Computed values

* monoclinic HfO2 in P21/c, Ba on Hf's site next to interstitial Cu, charge 0, spin 1/2, about C1 symmetry, nucleus: Ba with 7 O at 2.35 to 2.62 Å, part of the defect, 3.13 Å from the atom with the most spin: PBEsol on HSE06 geometries (remark: the sign means little, as η is near 1) quadrupole coupling eQVzz/h of ¹³⁷Ba -81.9 MHz